Within LDA, orthorhombic Na₄AgI₅ (Immm) is found to have a theoretical smallest direct gap of 2.186 eV. Within r²SCAN, MgGa2PbN4 (I-42m) is found to have a density of 6.753 g/cm³, a mean distance to the nearest neighbour of 2.010 Å, a lattice constant a of 4.683 Å, a lattice constant c of 9.575 Å and a mean distance from the Pb site to its 4 nearest neighbours of 2.175 Å. tetragonal Sr₄GeS₅ (I4/mmm) was studied in GGA-PBEsol, where its electron effective mass equals 0.23 electron masses. monoclinic ordered Rb₀.₅Cs₀.₅ZnAs₀.₂₅P₀.₇₅ (Cm) was studied in PET-MAD-S 1.6 (machine-learned potential), where its bulk modulus equals 37 GPa. Within PET-OMAD-S (machine-learned potential), Ag2HgSnS2Se2 (Fmm2) (+2.4% biaxial strain in the (001) plane, other dimensions held) is found to have an energy relative to the unstrained cell of 9.735 meV/atom and a mean in-plane stress, positive in tension of 2.400 GPa. Zr4AgGa (I422) (-0.8% uniaxial strain along [100]) was studied in HSE06, where its volume equals 20.8 Å³ per atom. Within rigid-ion Morse (force field), ZnSnO3 (R32) is found to have an elastic constant C44 of 74.55 GPa, a Poisson's ratio (Hill average) of 0.296, a longitudinal speed of sound in a polycrystal of 6.141 km/s, a transverse speed of sound in a polycrystal of 3.307 km/s and an elastic Debye temperature of 492.1 K. Within r²SCAN, Rb2PdOSe (Imm2) is found to have a lowest optical phonon at the zone centre (negative if imaginary) of 50.51 cm⁻¹ and a long-wavelength refractive index (mean over directions) of 2.227. monoclinic ordered InI₀.₅Br₀.₂₅Cl₀.₂₅ (Cm) was studied in r²SCAN (remark: doubtful: it includes the strain energy of another functional's geometry), where its formation energy equals -0.72 eV per atom. rhombohedral ordered GaP₀.₈As₀.₂ (R3m) was studied in LDA (remark: doubtful), where its electron effective mass equals 0.19 electron masses. Within vdW-DF3-opt1, tetragonal CdSiN₂ (I4̄2d) is found to have a volume of 11.9 Å³ per atom. Within r²SCAN, MoZn8 (I4/mmm) (remark: without LO-TO splitting) is found to have a highest zone-center phonon of 202 cm⁻¹.